{"compound": "Nd2Ti2O7 (neodymium dititanate)", "space_group": "P2_1/c, #14", "method": "r2SCAN", "remark": "without LO-TO splitting", "ω_max(Γ) [cm⁻¹]": 803}
{"compound": "Ca2Sn5Sb", "space_group": "P4/mmm, #123", "system": "compare: mixture", "method": "RPBE", "volume V from the Hammer–Hansen–Nørskov functional (RPBE) [Å3/atom]": 28.39, "energy of formation E_f at the RPBE level [eV atom⁻¹]": -0.343}
{"compound": "ScNbNi3Pt3", "space_group": "P6_3/mmc, #194", "method": "r2SCAN", "computed Eg [eV]": 0.00}
{"compound": "PbGeTe2", "space_group": "R3m, #160", "method": "HSE06", "computed Eg [eV]": 1.06}